1. RbTl2ScF6 (No. 225): HSE06 calculated lowest direct bandgap 6.03 eV